DFT results

| crystal | space group | system | functional | remark | result |
|---|---|---|---|---|---|
| trigonal ordered Mg0.125Cd0.875O | P3m1 | Au incorporated on the Cd sublattice (site 2 of 3), 1 in 21 | r²SCAN+D4 | - | net spin magnetic moment per cell 1 μB; largest local magnetic moment (spin contribution) 0.330 μB |
| monoclinic Mg1 S1 Te3 Zn3 | Pm | - | hybrid DFT (HSE06) | - | electron effective mass m* 0.18 m_0 |
| rhombohedral Ba2 Bi1 O6 Sc1 | R-3 | N incorporated on the O sublattice, 1 in 18 | hybrid DFT (HSE06) | doubtful: it includes the strain energy of another functional's geometry | substitution energy 5.3 eV |
| monoclinic Nb2 Te6 Zr1 | C2/m | two-dimensional structure, 1 layer | r²SCAN+rVV10 | doubtful: it includes the strain energy of another functional's geometry | E_f -0.6 eV/atom |
| rhombohedral Co2 Cu1 Ni1 | R3m | (11-20) slab, 4.9 Å film | hybrid DFT (HSE06) | - | density of states within about 0.2 eV of the Fermi energy 0.284 states/eV per atom; spin polarization P close to the Fermi level 9.28 %; largest local magnetic moment (spin contribution) 2.263 μB |
| SiO2 | P6322 | Na substituting for Si, 1 in 12 | DFT (r2SCAN) | - | net spin magnetic moment per cell 3 μB; largest local magnetic moment (spin contribution) 0.639 μB |
| orthorhombic Al1 Au5 Pd6 | Immm | (001) slab, 18.7 Å film | hybrid DFT (HSE06) | - | work function Φ 5.1 eV |
| Hf6Sb2As | P-62m | (10-10) surface, 19.4 Å film | DFT (PBEsol) | - | E_surf 1.5 J m⁻² |